Calculated properties

compound & space group & functional & remark & highest zone-center phonon [cm-1] \\
\hline
Cr$_{2}$VS$_{4}$ & C2/m & r2SCAN & without LO-TO splitting & 381 \\
Na3FeS3 & P21/c & r2SCAN & without LO-TO splitting & 385 \\
NiAs$_{2}$O$_{6}$ & P$\bar{3}$1m & r²SCAN+U & without LO-TO splitting & 751 \\
Lu2MoO6 & I-42m & r2SCAN & without LO-TO splitting & 961 \\
α-Ni$_{2}$P$_{2}$O$_{7}$ & - & r²SCAN+U & without LO-TO splitting & 1231 \\
Li$_{2}$CoCl$_{4}$ & P2/m & r²SCAN+U & without LO-TO splitting & 355 \\
Na$_{2}$AgP$_{2}$O$_{7}$ & C2/c & r2SCAN & without LO-TO splitting & 1184 \\
InSiTe$_{3}$ & P$\bar{3}$1m & r²SCAN+rVV10 & without LO-TO splitting & 488 \\